Simulation summary

- TlAuS2 in P4/mbm: hybrid DFT (HSE06) theoretical VBM–CBM gap 0.6 eV